Computed values

Calculations on CaYAgCu intermetallic [F-43m] with GGA-PBEsol yield a density of states N(E) averaged over approximately E$_{F}$ ± 0.4 eV of 0.692 states/eV per atom. With GGA-PBEsol, we obtain for an In-for-Au substitution in BaAuSn$_{3}$ intermetallic [I4mm] (1 in every 5 substituted) (remark: doubtful) a ΔE$_{sub}$ of 1.14 eV. Calculations on VSnS4 [P21/c] with r²SCAN (remark: doubtful; without LO-TO splitting) yield a top zone-centre optical mode of 413 1/cm. With r2SCAN+D3(BJ)-ATM, we obtain for a neutral Ta-on-Cu antisite in Rb2CuTaS4 [Fddd] (32-atom cell) a calculated largest E$_{g}$ near the Fermi energy of 1.100 eV and a calculated energy of the lowest unoccupied state relative to the highest occupied state of 1.100 eV. With PET-OMAD-S (machine-learned potential), we obtain for a Se-for-As substitution (next to 2 Cu and 2 Ge) in CuGe$_{2}$As$_{3}$ [Cm] (1 in every 15 substituted) a ΔE$_{sub}$ of -0.16 eV. Calculations on FeCo4Pd5 [Pmmm] with GGA-PBEsol yield an average volume per atom of 12.8 Å^3/atom. With HISS, we obtain for a (101) slab of calcium chloride (CaCl$_{2}$) (approximately 14 Å thick, with Br on the outermost Cl sites) an IP of 8.17 eV. Calculations on a Sn-for-Sb substitution in BiSbAs$_{2}$ [R3m] (1 in every 7 substituted) with HSE06+D3(BJ) yield a ΔE$_{sub}$ of -0.38 eV. With r2SCAN+rVV10, we obtain for La$_{5}$PSe$_{4}$ (100) [I4/mmm] (8.5 Å slab) a surface energy per unit area of 1.19 J/m^2. Calculations on Ca$_{3}$Sc$_{2}$HfAs$_{6}$ (calcium scandium hafnium arsenide) [C2/m] with MACE-MPA-0 (machine-learned potential) yield an average volume per atom of 23.3 Å^3/atom. Calculations on the (010) surface plane of TaMoN (tantalum molybdenum nitride) [Cm] (4.4 Å slab) with optB88-vdW yield a vacuum work function of 3.91 eV. Calculations on an As-for-Bi substitution in Li$_{2}$Ba$_{2}$SbBi [P-6m2] (1 in every 4 substituted) with WC yield a calculated largest E$_{g}$ near the Fermi energy of 0.612 eV and a calculated energy of the lowest unoccupied state relative to the highest occupied state of 0.612 eV. Calculations on CuCd$_{2}$InS$_{4}$ (copper cadmium indium sulfide) [I-42m] with r²SCAN yield a ΔH$_{f}$ of -0.71 eV/atom. Calculations on a neutral Au-site vacancy in MgScAu$_{2}$ intermetallic [P6$_{3}$/mmc] (32-site supercell, all Δμ = 0 relative to the elemental phases) with PET-OMAD-S (machine-learned potential) yield an energy of formation of 1.82 eV. Calculations on a 2D sheet of phosphonium bromide (PH$_{4}$Br) [P4/nmm] (2-layer slab) with r2SCAN+D3(BJ) yield an average electron effective mass of 0.84 m_e. With MACE-MPA-0 (machine-learned potential), we obtain for the (10-11) surface plane of Fe$_{3}$Ga$_{2}$ intermetallic [R-3m] (12.5 Å slab) a surface energy per unit area of 1.42 J/m^2. With TM, we obtain for the (10-11) surface of Co2PdNi2 [R-3m] (8.8 Å film) a density of states N(E) averaged over approximately E$_{F}$ ± 0.2 eV of 1.185 states/eV per atom, a spin polarisation near the Fermi level of -69.24 % and a max. atomic spin moment m$_{s}$ of 1.938 Bohr magnetons. Calculations on the (100) surface plane of Ir$_{3}$Rh intermetallic [I4/mmm] (5.7 Å slab) with HISS yield a calculated E$_{g}$ of 0.00 eV. Calculations on the (100) surface plane of Ta$_{5}$Co intermetallic [C2/m] (4.8 Å slab) with PBEsol+DMFT yield a largest local d moment surviving at long times in the paramagnet of 0.809 Bohr magnetons and a maximum short-time (τ = 0) d-shell moment of 1.544 Bohr magnetons. With GGA-PBEsol, we obtain for a (100) slab of Mn$_{2}$ZrGe$_{2}$ (manganese zirconium germanide) (thickness: approx. 8 Å, indexing: ordered cell, substitution: Fe for outermost Mn) a net magnetization of 0.66 μ_B/atom. With r²SCAN, we obtain for a Br-for-Se substitution (site 1 of 8) in a sheet of ordered Hf$_{0.5}$Ti$_{0.5}$TaSe$_{4}$ (1 in every 32 substituted) a vacuum work function of 5.21 eV. Calculations on the (001) surface of PtNi2 [I41/amd] (11.0 Å film) with HSE yield a vacuum work function of 4.87 eV. Calculations on Ra2MgF6 [I4/mmm] with HSE12 yield an average electron effective mass of 0.41 m_e. Calculations on a neutral Sr-site vacancy in Sr$_{2}$Fe$_{2}$OSe$_{2}$F$_{2}$ [I4/mmm] (36-site supercell, all Δμ = 0 relative to the elemental phases) with HSE (remark: doubtful: it includes the strain energy of another functional's geometry) yield an energy of formation of 6.72 eV.